{"formula": "Au3 Sr2", "sg": "R3̄m", "xc": "r2SCAN", "states at the Fermi level per eV per atom of its element (Sr 4d)": 0.56, "states at the Fermi level per eV per atom of its element (Au 5d)": 0.050}
{"formula": "Ca2 Rh2 Sn1", "sg": "P4/mbm", "xc": "r2SCAN", "states at the Fermi level per eV per atom of its element (Ca 3d)": 0.27, "states at the Fermi level per eV per atom of its element (Rh 4d)": 0.84, "states at the Fermi level per eV per atom of its element (Sn 5s)": 0.088, "states at the Fermi level per eV per atom of its element (Sn 5p)": 0.57}
{"formula": "MgPdAl3", "sg": "Pnma", "xc": "r2SCAN", "states at the Fermi level per eV per atom of its element (Pd 4d)": 0.13, "states at the Fermi level per eV per atom of its element (Al 3p)": 0.27}
{"formula": "Mg2Pd5Au", "sg": "Pbam", "xc": "r2SCAN", "states at the Fermi level per eV per atom of its element (Pd 4d)": 0.80, "states at the Fermi level per eV per atom of its element (Au 5d)": 0.22}
{"formula": "As2 Ca1 La2", "sg": "P4/mbm", "xc": "r2SCAN+rVV10", "states at the Fermi level per eV per atom of its element (Ca 3d)": 0.23, "states at the Fermi level per eV per atom of its element (La 5d)": 0.44, "states at the Fermi level per eV per atom of its element (La 4f)": 0.048, "states at the Fermi level per eV per atom of its element (As 4s)": 0.003, "states at the Fermi level per eV per atom of its element (As 4p)": 0.045}
{"formula": "Ge2 Nd1 Rh2", "sg": "I4/mmm", "xc": "r2SCAN", "states at the Fermi level per eV per atom of its element (Nd 5d)": 0.82, "states at the Fermi level per eV per atom of its element (Rh 4d)": 0.55, "states at the Fermi level per eV per atom of its element (Ge 4s)": 0.027, "states at the Fermi level per eV per atom of its element (Ge 4p)": 0.28}
{"formula": "Ba1 In2 Sb2", "sg": "P6₃/mmc", "xc": "r2SCAN+rVV10", "states at the Fermi level per eV per atom of its element (Ba 5d)": 0.001, "states at the Fermi level per eV per atom of its element (In 5s)": 0.001, "states at the Fermi level per eV per atom of its element (In 5p)": 0.00, "states at the Fermi level per eV per atom of its element (Sb 5s)": 0.00, "states at the Fermi level per eV per atom of its element (Sb 5p)": 0.002}
{"formula": "CoNi5Pt2", "sg": "I4/mmm", "xc": "r2SCAN", "states at the Fermi level per eV per atom of its element (Co 3d)": 0.65, "states at the Fermi level per eV per atom of its element (Ni 3d)": 1.13, "states at the Fermi level per eV per atom of its element (Pt 5d)": 0.60}
{"formula": "Al1 Ga1 Y1", "sg": "Pnma", "xc": "r2SCAN", "states at the Fermi level per eV per atom of its element (Y 4d)": 1.05, "states at the Fermi level per eV per atom of its element (Ga 4s)": 0.019, "states at the Fermi level per eV per atom of its element (Ga 4p)": 0.19, "states at the Fermi level per eV per atom of its element (Al 3p)": 0.31}
{"formula": "Cr1 Hg2 Se6 Ta2", "sg": "C2/m", "xc": "r2SCAN+rVV10", "states at the Fermi level per eV per atom of its element (Hg 5d)": 0.001, "states at the Fermi level per eV per atom of its element (Cr 3d)": 0.19, "states at the Fermi level per eV per atom of its element (Ta 5d)": 0.76, "states at the Fermi level per eV per atom of its element (Se 4p)": 0.089}
{"formula": "Ca12 Mg1 Pd5", "sg": "Immm", "xc": "r2SCAN", "states at the Fermi level per eV per atom of its element (Ca 3d)": 0.54, "states at the Fermi level per eV per atom of its element (Pd 4d)": 0.15}
{"formula": "In5 Rh6 Y1", "sg": "Cmmm", "xc": "r2SCAN", "states at the Fermi level per eV per atom of its element (Y 4d)": 0.22, "states at the Fermi level per eV per atom of its element (Rh 4d)": 0.43, "states at the Fermi level per eV per atom of its element (In 5s)": 0.020, "states at the Fermi level per eV per atom of its element (In 5p)": 0.18}
{"formula": "Hf3As2", "sg": "Pnma", "xc": "r2SCAN", "states at the Fermi level per eV per atom of its element (Hf 5d)": 0.58, "states at the Fermi level per eV per atom of its element (As 4s)": 0.009, "states at the Fermi level per eV per atom of its element (As 4p)": 0.065}
{"formula": "Nb1 Ru3 Y2", "sg": "Cmmm", "xc": "r2SCAN", "states at the Fermi level per eV per atom of its element (Y 4d)": 0.17, "states at the Fermi level per eV per atom of its element (Nb 4d)": 0.21, "states at the Fermi level per eV per atom of its element (Ru 4d)": 0.26}
{"formula": "La2ScNiIr2Sn3", "sg": "Amm2", "xc": "r2SCAN", "states at the Fermi level per eV per atom of its element (Sn 5p)": 0.25}
{"formula": "Ir1 La1 Ni4", "sg": "Cmmm", "xc": "r2SCAN", "states at the Fermi level per eV per atom of its element (La 5d)": 0.21, "states at the Fermi level per eV per atom of its element (La 4f)": 0.058, "states at the Fermi level per eV per atom of its element (Ni 3d)": 0.78, "states at the Fermi level per eV per atom of its element (Ir 5d)": 0.93}
{"formula": "Hf2Ni2Be15", "sg": "R-3m", "xc": "r2SCAN", "states at the Fermi level per eV per atom of its element (Hf 5d)": 0.62, "states at the Fermi level per eV per atom of its element (Ni 3d)": 0.61}
{"formula": "Cu1 La2 N1 P1", "sg": "P2₁/m", "xc": "r2SCAN", "states at the Fermi level per eV per atom of its element (La 5d)": 0.81, "states at the Fermi level per eV per atom of its element (La 4f)": 0.058, "states at the Fermi level per eV per atom of its element (Cu 3d)": 0.074, "states at the Fermi level per eV per atom of its element (P 3p)": 0.058, "states at the Fermi level per eV per atom of its element (N 2p)": 0.085}
{"formula": "PdPt2Au", "sg": "R-3m", "xc": "r2SCAN", "states at the Fermi level per eV per atom of its element (Pd 4d)": 1.51, "states at the Fermi level per eV per atom of its element (Pt 5d)": 1.23, "states at the Fermi level per eV per atom of its element (Au 5d)": 0.21}
{"formula": "Ni2 Rh5 Y2 Zn1", "sg": "P4/mbm", "xc": "r2SCAN", "states at the Fermi level per eV per atom of its element (Y 4d)": 0.23, "states at the Fermi level per eV per atom of its element (Ni 3d)": 0.86, "states at the Fermi level per eV per atom of its element (Rh 4d)": 0.87, "states at the Fermi level per eV per atom of its element (Zn 3d)": 0.025}
{"formula": "C3 Hf2 Sn3 Zr4", "sg": "C2/c", "xc": "r2SCAN", "states at the Fermi level per eV per atom of its element (Hf 5d)": 0.48, "states at the Fermi level per eV per atom of its element (Zr 4d)": 0.58, "states at the Fermi level per eV per atom of its element (Sn 5s)": 0.023, "states at the Fermi level per eV per atom of its element (Sn 5p)": 0.22, "states at the Fermi level per eV per atom of its element (C 2p)": 0.057}
{"formula": "Ge6 Nb2 Ta1", "sg": "C222", "xc": "r2SCAN", "states at the Fermi level per eV per atom of its element (Ta 5d)": 0.82, "states at the Fermi level per eV per atom of its element (Nb 4d)": 0.96, "states at the Fermi level per eV per atom of its element (Ge 4s)": 0.035, "states at the Fermi level per eV per atom of its element (Ge 4p)": 0.16}
{"formula": "Fe5 Ta1 Zr4", "sg": "P4/mmm", "xc": "r2SCAN", "states at the Fermi level per eV per atom of its element (Zr 4d)": 0.35, "states at the Fermi level per eV per atom of its element (Ta 5d)": 0.54, "states at the Fermi level per eV per atom of its element (Fe 3d)": 0.37}
{"formula": "ordered Ba₀.₅Sr₀.₅Ni", "sg": "Amm2", "xc": "r2SCAN", "states at the Fermi level per eV per atom of its element (Ba 5d)": 0.38, "states at the Fermi level per eV per atom of its element (Sr 4d)": 0.27, "states at the Fermi level per eV per atom of its element (Ni 3d)": 0.50}